Simulation summary

r²SCAN run on NiBe3 (space group P63/mmc), treated as non-magnetic finished: compression modulus = 158 GPa
r2SCAN+U run on Li2Fe2MoO5 (space group P21) finished: maximum magnetic moment on an individual atom = 3.90 μB, saturation magnetisation μ_0M_s = 0.00 T, FM stabilisation energy against the most favourable competing order = -141 meV per magnetic atom
r²SCAN run on CdGeO3 (space group P21/c) finished: enthalpy of formation = -1.55 eV per atom
PBE run on Zr3N4 (space group P21/m) finished: computed bandgap energy = 2.10 eV; vs observed: Zr3N4 (phase not stated): band gap = 2.2 eV (approximate value)
r²SCAN run on TaV3Ru2B4 (space group Amm2) finished: magnetization M = 0.19 μ_B/atom
r²SCAN run on CaFe2O4-type BaGd2O4 finished: maximum magnetic moment on an individual atom = 6.85 μB, saturation magnetisation μ_0M_s = 0.00 T, FM stabilisation energy against the most favourable competing order = -3 meV per magnetic atom
optB86b-vdW run on HgSnF8 (space group Cmmm) finished: average volume per atom = 15.1 Å³ per atom
r²SCAN run on Rb2CuAuSe2 (space group P2/m) finished: enthalpy of formation = -0.84 eV per atom